Computed values

Calculations on Cu1 Li1 O4 P1 (space group Pnma) with HSE06 yield a formation energy per atom of -2.0 eV atom⁻¹.

Calculations on Ir2 O7 Si1 (space group P2₁) with r²SCAN+rVV10 yield a formation energy per atom of -1.4 eV atom⁻¹.

With r²SCAN+U, we obtain for Ni1 O5 Si1 Ti1 (space group C2/m) a formation energy per atom of -2.5 eV atom⁻¹.

Calculations on the lutetium scandium vanadium germanide LuScV₂Ge₂ (space group I4mm) with r2SCAN yield a formation energy per atom of -0.7 eV atom⁻¹.

Calculations on the chromium mercury carbide Cr₂Hg₂C (space group P3̄m1) with r2SCAN yield a formation energy per atom of 0.1 eV atom⁻¹.

With r2SCAN, we obtain for Bi1 Ge1 Ta6 (space group P4/mmm) a formation energy per atom of 0.0 eV atom⁻¹.

Calculations on Ca2Mn2C3 (space group C2/m) with r2SCAN yield a formation energy per atom of -0.1 eV atom⁻¹.

With r²SCAN+U, we obtain for the lithium copper oxide Li₂Cu₂O₃ (space group C2) a formation energy per atom of -1.3 eV atom⁻¹.